Computed values

rVV10 predicts that β′-AgZn (space group Pm-3m) has an average DOS within approximately ±0.2 eV of the Fermi level of 0.258 states/eV per atom and a mean magnitude of the group velocity on the Fermi surface of 13.85 10⁵ m/s.
DFT-r2SCAN gives orthorhombic TaNbO₄ (space group Cmmm) (at 10 GPa) an average DOS within approximately ±0.2 eV of the Fermi level of 0.427 states/eV per atom.
DFT-PBEsol gives tetragonal VWO₅ (space group I4mm) (on the lattice of SnWO5) an average DOS within approximately ±0.2 eV of the Fermi level of 0.367 states/eV per atom, an electron spin polarization in an energy window around EF of 58.54 % and a largest on-site spin moment of 0.782 Bohr magnetons.
DFT-PBE gives monoclinic TiNb₃ (space group P2/m) an average DOS within approximately ±0.2 eV of the Fermi level of 1.528 states/eV per atom.
revPBE predicts that a 2D form of WPtTe₄ has an average DOS within approximately ±0.2 eV of the Fermi level of 0.801 states/eV per atom.
PBE+D3(BJ) predicts that hexagonal TaMoS₂Se₂ (space group P6̄m2) (-3% biaxial strain in the (0001) plane, other dimensions held) has an average DOS within approximately ±0.2 eV of the Fermi level of 0.596 states/eV per atom, a strain energy per atom of 28.38 meV atom⁻¹ and an avg. in-plane stress (+ = tension) of -7.793 GPa.
AM05 gives tetragonal LaPd₂As₂ (space group I4/mmm) (+3% biaxial strain in the (001) plane) an average DOS within approximately ±0.2 eV of the Fermi level of 0.329 states/eV per atom.
DFT-r2SCAN gives tetragonal Hf₂VN₃ (space group I4/mmm) (remark: doubtful) an average DOS within approximately ±0.2 eV of the Fermi level of 0.313 states/eV per atom.
r2SCAN+rVV10 predicts that orthorhombic Ta₃NbWMo₃ (space group Cmm2) (-0.5% biaxial strain in the (001) plane) has an average DOS within approximately ±0.2 eV of the Fermi level of 0.690 states/eV per atom.
DFT-PBEsol predicts that delta′-niobium nitride (space group P6₃/mmc) has an average DOS within approximately ±0.2 eV of the Fermi level of 0.202 states/eV per atom, a mean magnitude of the group velocity on the Fermi surface of 4.745 10⁵ m/s and an E − E_rocksalt of -154.7 meV atom⁻¹.
DFT-PBEsol predicts that ζ-Nb₄C₃ (-0.5% uniaxial strain along [11-20]) (remark: doubtful: the cells may differ in a second way, such as a distortion that only some of them made, so their differences needn't come from the stated change) has an average DOS within approximately ±0.2 eV of the Fermi level of 0.347 states/eV per atom, a strain energy per atom of -0.728 meV atom⁻¹ and a uniaxial stress (tension positive) of -1.193 GPa.
DFT (LDA) gives tetragonal MoWSe₆ (space group P4mm) (remark: doubtful) an average DOS within approximately ±0.2 eV of the Fermi level of 0.349 states/eV per atom.
DFT (LDA) gives hexagonal NbReS₂Se₂ (space group P6̄m2) (+3% biaxial strain in the (0001) plane, other dimensions held) an average DOS within approximately ±0.2 eV of the Fermi level of 0.693 states/eV per atom.
DFT-r2SCAN predicts that Zn3Bi2 (space group Pn-3m) (at 6 GPa) (remark: doubtful) has an average DOS within approximately ±0.2 eV of the Fermi level of 0.216 states/eV per atom.
r2SCAN+rVV10 gives trigonal SnPtTe₄ (space group P3̄m1) an average DOS within approximately ±0.2 eV of the Fermi level of 0.425 states/eV per atom.
SCC-DFTB (tight binding) gives fcc silver (+3.6% uniaxial strain along [110], other dimensions held) (remark: doubtful: the differences between the cells may be largely numerical noise or rounding) an average DOS within approximately ±0.2 eV of the Fermi level of 0.347 states/eV per atom and a mean magnitude of the group velocity on the Fermi surface of 11.54 10⁵ m/s.
DFT-r2SCAN gives β-brass (ZnCu) an average DOS within approximately ±0.2 eV of the Fermi level of 0.235 states/eV per atom and a mean magnitude of the group velocity on the Fermi surface of 13.45 10⁵ m/s.
DFT-r2SCAN gives In (space group Fm-3m) an average DOS within approximately ±0.2 eV of the Fermi level of 0.444 states/eV per atom, an elastic stiffness coefficient c11 of 41.40 GPa, an elastic stiffness coefficient c12 of 41.83 GPa and an elastic stiffness coefficient c44 of 7.03 GPa.
r2SCAN+D3(BJ) predicts that hexagonal InNbSe₂Te₂ (space group P6̄m2) has an average DOS within approximately ±0.2 eV of the Fermi level of 1.148 states/eV per atom.
DFT-r2SCAN gives orthorhombic TaTiSi₄ (space group Amm2) (on the lattice of ZrTiSi4) an average DOS within approximately ±0.2 eV of the Fermi level of 0.464 states/eV per atom.
DFT-PBEsol gives tetragonal La₂Bi (space group I4/mmm) (+2.25% biaxial strain in the (001) plane) an average DOS within approximately ±0.2 eV of the Fermi level of 1.411 states/eV per atom, a strain energy per atom of 8.702 meV atom⁻¹ and an avg. in-plane stress (+ = tension) of 1.937 GPa.
DFT-PBEsol gives hexagonal Li₂Pt (space group P6/mmm) an average DOS within approximately ±0.2 eV of the Fermi level of 0.235 states/eV per atom, a mean magnitude of the group velocity on the Fermi surface of 8.015 10⁵ m/s, a directionally averaged bare plasma frequency of 5.833 eV, a basal-plane Drude plasma energy ħω_p of 3.853 eV, a ħω_p,c of 8.507 eV and a ⟨ρλ⟩ (orientational average) of 13.08 10⁻¹⁶ Ω m².
RPBE predicts that tetragonal RuNiAl₂ (space group P4/mmm) (-0.8% uniaxial strain along [001]) has an average DOS within approximately ±0.2 eV of the Fermi level of 0.356 states/eV per atom, a mean magnitude of the group velocity on the Fermi surface of 5.230 10⁵ m/s, a strain energy per atom of 0.633 meV atom⁻¹ and a uniaxial stress (tension positive) of -2.000 GPa.
PBE+D4 predicts that tetragonal Lu₆ZnInC₂ (space group P4/mmm) (+1.5% shear strain between [001] and [110]) has an average DOS within approximately ±0.2 eV of the Fermi level of 0.679 states/eV per atom.
DFT-PBEsol predicts that tetragonal CuCdS₂ (space group P4̄m2) (on the lattice of CuZnS2) has an average DOS within approximately ±0.2 eV of the Fermi level of 0.644 states/eV per atom and a mean magnitude of the group velocity on the Fermi surface of 3.559 10⁵ m/s.
DFT-PBEsol predicts that GaAlPN (space group Pmm2) (remark: doubtful) has an average DOS within approximately ±0.2 eV of the Fermi level of 0.049 states/eV per atom.
DFT-PBEsol predicts that B2 HfCo (remark: not the ground state) has an average DOS within approximately ±0.2 eV of the Fermi level of 1.082 states/eV per atom, a mean magnitude of the group velocity on the Fermi surface of 3.855 10⁵ m/s, an electron spin polarization in an energy window around EF of -13.82 %, a largest on-site spin moment of 0.467 Bohr magnetons, a directionally averaged bare plasma frequency of 5.936 eV and a ⟨ρλ⟩ (orientational average) of 6.285 10⁻¹⁶ Ω m².
vdW-DF gives rhombohedral Ni₃Pd (space group R3̄m) an average DOS within approximately ±0.2 eV of the Fermi level of 1.581 states/eV per atom, a mean magnitude of the group velocity on the Fermi surface of 2.583 10⁵ m/s, an electron spin polarization in an energy window around EF of -76.47 % and a largest on-site spin moment of 0.688 Bohr magnetons.
DFT-PBE predicts that orthorhombic RbRu₂Ge₂ (space group Fddd) (-2% biaxial strain in the (100) plane) (remark: doubtful) has an average DOS within approximately ±0.2 eV of the Fermi level of 0.459 states/eV per atom.
In experiments on Fe0.5Ni0.5 (alloy, Fm-3m), the ordered moment is 2.54 μB (single crystal, for Fe, 300 K, disordered, neutron scattering). DFT-PBE gives rhombohedral NiFe (space group R3̄m) an average DOS within approximately ±0.2 eV of the Fermi level of 0.828 states/eV per atom, a mean magnitude of the group velocity on the Fermi surface of 3.746 10⁵ m/s, an electron spin polarization in an energy window around EF of -59.07 % and a largest on-site spin moment of 2.565 Bohr magnetons.
DFT-r2SCAN gives trigonal ReVAsP (space group P3m1) (at 1.5 GPa) an average DOS within approximately ±0.2 eV of the Fermi level of 0.593 states/eV per atom and a mean magnitude of the group velocity on the Fermi surface of 3.849 10⁵ m/s.
DFT-PBEsol predicts that tetragonal CrCoAs (space group P4/nmm) (+1.5% biaxial strain in the (001) plane) has an average DOS within approximately ±0.2 eV of the Fermi level of 0.978 states/eV per atom, an electron spin polarization in an energy window around EF of 65.26 % and a largest on-site spin moment of 2.087 Bohr magnetons.